Calculations on NMe3 adsorbed on bare θ-TaN(0001), ending in Ta (non-dissociative adsorption, θ = 1.12 nm⁻²) with vdW-DF2 (remark: the surface is metastable, as it has a lower form) yield a shortest bond from adsorbate N to surface Ta of 2.60 Å.